DFT results

formula	symmetry	case	functional	remark	result	observed
HgAl2O4	Pnnm, No. 58	-	DFT-r2SCAN	-	calculated least direct gap 3.00 eV	-
Na3ZnMnO5	P1, No. 1	-	DFT-PBEsol	-	volume 14 Å³ per atom	-
Ba2MnTcO6	Fm-3m, No. 225	-	DFT-r2SCAN	-	net magnetic moment 0.1 μB per atom	-
La2Cu2O5	Pbam, No. 55	-	DFT-r2SCAN	-	density 7.21 g/cm³; cohesive energy 5.71 eV/atom	-
Cs2BaF4	Pbca	-	DFT-HSE06	-	net magnetic moment 0.0 μB per atom	-
AuBe2	P-62m, No. 189	-	DFT-r2SCAN	-	volume 11 Å³ per atom	-
MnGa	Pmma, No. 51	-	DFT-r2SCAN	-	largest atomic moment 3.52 μB; magnetisation 0.00 T; size of the spin polarisation at Fermi level 0.0 %; lead of parallel spins over the best other order -60 meV per magnetic atom	MnGa (L1_0, P4/mmm): saturation magnetisation = 0.78 T
RbSiON	Iba2, No. 45	-	DFT-HSE06	-	calculated band gap 5.0 eV	-
Li2CdAs2	P63mc, No. 186	-	r2SCAN+rVV10	-	density 4.46 g/cm³; energy above competing phases 139 meV/atom; cohesive energy 2.57 eV/atom; states at Fermi level 0.21 per eV per atom	-
Mn2Ge3O8	C2/m, No. 12	start: HSE06	G0W0 from HSE06	-	band gap by G0W0 from HSE06 4.55 eV; least direct gap within one spin by G0W0 from HSE06 4.56 eV; splitting of the conduction edge between the spins by G0W0 from HSE06 0.00 eV; splitting of the valence edge between the spins by G0W0 from HSE06 0.00 eV	-
Tl3ScF6	C2/m	no spin	DFT-r2SCAN	-	density 6.78 g/cm³; cohesive energy 4.42 eV/atom	-
KGaO2	P212121	-	DFT-PBEsol	-	formation energy -1.9 eV per atom	-
LaGd3O4Cl4	Amm2, No. 38	-	DFT-r2SCAN	the magnetic order is undecided	largest atomic moment 6.86 μB; magnetisation 0.00 T; lead of parallel spins over the best other order -3 meV per magnetic atom	-
Mn3Fe2B2	Amm2, No. 38	-	DFT-PBE	-	density 7.35 g/cm³; energy above competing phases 101 meV/atom; cohesive energy 5.08 eV/atom; states at Fermi level 0.74 per eV per atom	-
CuTe2Cl	P21	-	r2SCAN+rVV10	-	density 5.24 g/cm³; energy above competing phases 17 meV/atom; cohesive energy 2.97 eV/atom	-
dirubidium oxide (Rb2O)	R-3m, No. 166	-	r2SCAN+rVV10, harmonic	-	lowest optical phonon at Γ (negative if imaginary) by r2SCAN 42 cm⁻¹; highest phonon at Γ without the LO shift by r2SCAN 292 cm⁻¹; lowest phonon among the waves that double the cell (negative if imaginary) by r2SCAN -13 cm⁻¹; most imaginary phonon (negative, or 0 if there is none) by r2SCAN -13 cm⁻¹; top of the phonon spectrum by r2SCAN 338 cm⁻¹	-
AlF3	Fd-3m	-	DFT-r2SCAN	-	density 2.50 g/cm³; energy above competing phases 20 meV/atom; cohesive energy 5.41 eV/atom	AlF3 (R-3c): density = 3.197 g/cm³ (293 K), cohesive energy = 510 kcal/mol (298 K)
cubic ytterbium(II) fluoride	-	-	DFT-PBE	-	formation energy -3.7 eV per atom	formation enthalpy = -1184 kJ/mol, or -4.09 eV/atom (298 K)
BaBiO2Br	P4/mmm	-	r2SCAN+rVV10	-	formation energy -2.1 eV per atom	-
WMoSe2I2	Imm2, No. 44	-	DFT-r2SCAN	-	density 7.71 g/cm³; energy above competing phases 64 meV/atom; cohesive energy 4.00 eV/atom	-
chalcopyrite lithium selenogallate	-	-	DFT-r2SCAN	-	net magnetic moment 0.0 μB per atom	-
calcium fluoroberyllate (CaBeF4)	I41/a, No. 88	-	DD-r2SCANH	-	excess of the least direct gap over the band gap by DD-r2SCANH 0.02 eV	-
BaMn3CuAs3	Cmmm, No. 65	-	DFT-r2SCAN	-	formation energy -0.7 eV per atom	-
Fe3O2F5	Cc, No. 9	-	r2SCAN+U	-	largest atomic moment 3.99 μB; magnetisation 0.00 T; lead of parallel spins over the best other order -180 meV per magnetic atom	-
AuPH	C2/c, No. 15	-	DFT-HSE06	-	calculated band gap 3.9 eV	-
ThAu2Si2	I4/mmm, No. 139	no spin	DFT-PBE	-	density 11.68 g/cm³; cohesive energy 4.86 eV/atom; states at Fermi level 0.33 per eV per atom	-
GaMo2O6	P42/mnm, No. 136	-	DFT-PBEsol	-	volume 11 Å³ per atom	-
AsSeI	C2, No. 5	-	r2SCAN+rVV10	-	net magnetic moment 0.0 μB per atom	-
YOBr	R-3m	-	derived from G0W0 with the Bethe-Salpeter equation (from r2SCAN)	-	calculated mismatch between the optical gap and 5.2 eV 0.30 eV	-
Li4Ca3V2N6	C2/m, No. 12	-	r2SCAN+rVV10	-	calculated band gap 0.3 eV	-
KAgS	Pnma, No. 62	-	DFT-PBE	-	volume 33 Å³ per atom	-
lutetium tellurate (Lu2TeO6)	P21/c, No. 14	-	DD-r2SCANH with spin-orbit coupling	-	calculated band gap 6.8 eV	-